First-principles data

F-terminated α-Al₂O₃(0001) (10.2 F/nm²), reaction Al* + F* + C2H6(g) → Al(C2H5)* + HF(g) at a top Al atom (originally bonded to 3 F and 3 O), after surface restructuring, in a cell of 1.37 nm² by RPBE//r²SCAN+rVV10 (remark: not checked against measurements; a state may be metastable; the starting site has a lower form; the surface has many rebuilt forms, and lower ones may exist) → energy change on ligand uptake 1.98 eV
α-AlF₃(011̄2) with a single AlF₃ ad-unit, reaction Al* + CO(g) → Al(CO)* at the added Al atom (originally bonded to 5 F), lateral cell area of 1.92 nm² by HSE06-D3(BJ)//r²SCAN+rVV10 (remark: not checked against measurements; a state may be metastable) → energy change on ligand uptake 0.07 eV
a-HfF₄, reaction Hf* + F* + SiI4(g) → HfI* + SiFI3(g) at a top Hf atom (originally bonded to 6 F), lateral cell area of 1.39 nm² by rev-vdW-DF2//r²SCAN+rVV10 (remark: not checked against measurements; one site of one small amorphous model) → energy change on ligand uptake -0.13 eV
Cl-covered monoclinic HfO₂(1̄11), 9.2 Cl atoms/nm², reaction Hf(SCH3)* + Cl* + CH3SH(g) → Hf(SCH3)2* + HCl(g) at a top Hf atom (originally bonded to 4 O and 3 Cl), lateral cell area of 1.31 nm² by ωB97M-V//r²SCAN+rVV10 (remark: not checked against measurements; includes the strain of a crowded layer; may include a rearrangement of the surface) → energy change on ligand uptake 0.23 eV
(100) surface of β-ZrF₄, reaction Zr(NMe2)* + F* + Ga(NMe2)3(g) → Zr(NMe2)2* + GaF(NMe2)2(g) at a top Zr atom (originally bonded to 6 F), lateral cell area of 1.54 nm² by RPBE//r²SCAN+rVV10 (remark: not checked against measurements; a state may be metastable) → energy change on ligand uptake 0.96 eV
(001)-oriented SnF₄ surface, reaction Sn* + F* + SiI4(g) → SnI* + SiFI3(g) at a top Sn atom (originally bonded to 6 F), lateral cell area of 1.65 nm² by r²SCAN+rVV10 (remark: not checked against measurements) → energy change on ligand uptake -1.20 eV
surface-fluorinated bixbyite In₂O₃(111) (F coverage: 3.4 atoms/nm²), reaction InBr* + F* + SiBr4(g) → InBr2* + SiFBr3(g) at a top In atom (originally bonded to 3 O and 3 F), lateral cell area of 1.78 nm² by ωB97M-V//r²SCAN+rVV10 (remark: not checked against measurements; a state may be metastable) → energy change on ligand uptake -1.02 eV
fluorine-passivated wurtzite ZnO(101̄0) with 11.9 fluorine atoms per nm², reaction ZnCl* + F* + SiCl4(g) → ZnCl2* + SiFCl3(g) at a top Zn atom (originally bonded to 4 F and 1 O), lateral cell area of 1.34 nm² by HSE06-D3(BJ)//r²SCAN+rVV10 (remark: not checked against measurements; a state may be metastable; the surface is metastable, as it has a lower form) → energy change on ligand uptake -0.99 eV
(100) surface of β-ZrF₄, reaction Zr* + F* + Ga(NMe2)3(g) → Zr(NMe2)* + GaF(NMe2)2(g) at a top Zr atom (originally bonded to 6 F), lateral cell area of 1.54 nm² by r²SCAN+rVV10 (remark: not checked against measurements) → energy change on ligand uptake -0.11 eV
fluorinated (1̄11) facet of m-HfO₂ carrying 18.3 F per square nanometre, reaction HfCl3* + F* + HCl(g) → HfCl4* + HF(g) at a top Hf atom (originally bonded to already come out onto the surface, 6.3 Å from its site, and has 6 F), after surface restructuring, in a cell of 1.31 nm² by r²SCAN+rVV10 (remark: not checked against measurements; a state may be metastable; includes a rearrangement of the surface; the surface has many rebuilt forms, and lower ones may exist; the surface is metastable, as it has a lower form) → energy change on ligand uptake 0.47 eV
fluorine-passivated β-Ga₂O₃(010) with 11.6 fluorine atoms per nm², reaction Ga* + CH3CN(g) → Ga(CH3CN)* at a top Ga atom (originally bonded to 3 F and 2 O), lateral cell area of 1.37 nm² by HSE06-D3(BJ)//r²SCAN+rVV10 (remark: not checked against measurements; the surface is metastable, as it has a lower form) → energy change on ligand uptake -1.50 eV
(101̄4)-oriented CoCl₂ surface, reaction Co(THF)* + THF(g) → Co(THF)2* at a top Co atom (originally bonded to 5 Cl), lateral cell area of 1.49 nm² by RPBE//r²SCAN+rVV10 (remark: not checked against measurements) → energy change on ligand uptake 0.70 eV
5-fold site on the ScF₃(100) surface, reaction Sc(PMe3)* + PMe3(g) → Sc(PMe3)2* at a top Sc atom (originally bonded to 5 F), lateral cell area of 1.62 nm² by HSE06-D3(BJ)//r²SCAN+rVV10 (remark: not checked against measurements; a state may be metastable; includes a rearrangement of the surface) → energy change on ligand uptake 1.02 eV
YF3(010), reaction Y* + F* + H(Me2amd)(g) → Y(Me2amd)* + HF(g) (Me2amd = N,N'-dimethylacetamidinate) at a top Y atom (originally bonded to 8 F), 1.66 nm² cell by r²SCAN+rVV10 (remark: not checked against measurements) → energy change on ligand uptake 0.67 eV